Calculated properties

Calculations on a free-standing (100) slab of polar orthorhombic (Pca21) HfO₂ with 6 cation layers (c as the polar axis, biaxial strain of +3%, no adsorbates) with r2SCAN+rVV10 (remark: not checked against measurements) yield a normal stress along the film's 5.17 Å in-plane cell edge for bulk material under identical strain (compression negative) of 13.59 GPa, an in-plane stress perpendicular to the 5.17 Å cell edge in the bulk crystal at the same strain (tensile positive) of 14.01 GPa and a bulk shear stress magnitude τ at the same strain (in-plane, along the 5.17 Å cell edge) of 0.01 GPa.

With B2GP-PLYP-D3(BJ)//ωB97X-D3(BJ), we obtain for gaseous GeMe3(StBu) (name: (tert-butanethiolato)trimethylgermane) (remark: not checked against measurements; the ion is at best metastable) an adiabatic electron affinity of -0.67 eV and an anion VDE of 1.08 eV.

With harmonic transition-state theory on r2SCAN+rVV10//rev-vdW-DF2, we obtain for the reaction C6H6* → CHCHCHCHCHCH* on Mo(110) (remark: the same calculation in rev-vdW-DF2 missed its lab check on barriers) a 200 °C forward rate constant, log10(k/s⁻¹) of 2.1, a 300 °C forward rate constant, log10(k/s⁻¹) of 4.0, a 400 °C forward rate constant, log10(k/s⁻¹) of 5.3, a common logarithm of the rate constant of the back reaction in s⁻¹ at 300 °C of 0.2 and a reactive sticking coefficient at 300 °C (log10) of 0.0.

With PBEsol on r2SCAN geometries, we obtain for As-site C at the (111) ISF in indium monoarsenide (F-43m, cubic) (net charge -1 e) (remark: not checked against measurements) a dopant segregation energy at the site closest to the fault plane, taken from the side of the polar fault with the lower dopant energy, negative values meaning segregation is favored of 0.039 eV and a dopant segregation energy at the most favorable site near the fault, taken from the side of the polar fault with the lower dopant energy, negative values meaning segregation is favored of 0.010 eV.

Calculations on F at the Cu/β-Si₃N₄ coincidence phase boundary, (111) plane of Cu against (0001) plane of β-Si₃N₄ (solute replacing the most open Cu atom, one per 0.50 nm², 9:1 surface-cell coincidence, 0° rotation, strain on Si₃N₄ -0.3% and -0.3%) with DFT (r2SCAN) (remark: not checked against measurements; an idealized interface, with no sites tried inside the Si3N4; the solute relaxes over 1 Å off that site) yield a solute binding energy relative to a substitutional site in bulk Cu, negative if bound of -1.25 eV.

With DFT (r2SCAN), we obtain for ruthenium diffusing by the vacancy mechanism in molybdenum monophosphide (P-6m2, hexagonal) (substitutional on the P site, paired with V_P) a q_Bader(Ru) at the transition state of -0.27 e, a Ru magnetic moment at the saddle point of 0.0 μ_B, a transition-state relaxation volume of 2.6 Å³, a closest Ru-P contact in the saddle-point configuration of 2.21 Å and a closest Ru-Mo contact in the saddle-point configuration of 2.42 Å.

Calculations on the etch step (*O)SiF3 + H2(g) → *OH + SiHF3(g) (H2 breaking the last Si-O back bond; once the site has reacted with 2 HF) on a-SiO₂ with 4.1 surface OH sites per nm² (scission of the 1.60 Å bond at the Si with starting bonds Si-F 1.56, 1.57, 1.57 Å and Si-O 1.60 Å, in-plane cell area 1.45 nm²) with HSE06-D3(BJ)//r2SCAN+rVV10 with a ωB97M-V cluster correction (remark: not checked against measurements; one patch of a glass that a learned potential made; one site of one small amorphous model; the surface is metastable, as it has a lower form) yield an E_ads of the reactant (negative if bound) of -0.09 eV, a net energy change from isolated reactants to isolated products of 1.27 eV and a ΔE (separated reactants → adsorbed products) of 0.81 eV.

Calculations on the reaction Mo(NH)Br3* → Mo(HBr)NBr2* on Mo/N-terminated β-Mo2N(001) with harmonic transition-state theory on rev-vdW-DF2 (remark: this method missed its lab check on barriers; the program warned about an electronic state) yield a 200 °C forward rate constant, log10(k/s⁻¹) of -13.1, a 300 °C forward rate constant, log10(k/s⁻¹) of -8.3 and a 400 °C forward rate constant, log10(k/s⁻¹) of -4.9.